First-principles data

Within r²SCAN, orthorhombic TiZr3O8 [Amm2] (under 4 GPa pressure) (remark: doubtful) is found to have a reciprocal of the direction-averaged inverse hole effective mass of 1.697 m0.
cubic titanium orthosilicate [F-43m] was studied in optB88-vdW (remark: doubtful), where its reciprocal of the direction-averaged inverse hole effective mass equals 1.655 m0.
Within rev-vdW-DF2, tetragonal PbSiS4 [I-4] (under 6 GPa pressure) (remark: doubtful: the gap is so narrow that the bands may be inverted) is found to have a reciprocal of the direction-averaged inverse hole effective mass of 1.188 m0.
Within GLLB-SC, rhombohedral PbGeCSe [R3m] (under 2 GPa pressure) is found to have a reciprocal of the direction-averaged inverse hole effective mass of 0.479 m0.
Within GGA-PBEsol, cubic InLu4LiS8 [F-43m] is found to have a reciprocal of the direction-averaged inverse hole effective mass of 0.479 m0.
Within GLLB-SC, In2AlAs3 [I-4m2] is found to have a reciprocal of the direction-averaged inverse hole effective mass of 0.093 m0.
Within rVV10, monoclinic Mo3WO12 [Pm] is found to have a reciprocal of the direction-averaged inverse hole effective mass of 1.780 m0.
Within GGA-PBE, monoclinic Zn5MgO6 [Cm] is found to have a reciprocal of the direction-averaged inverse hole effective mass of 0.602 m0.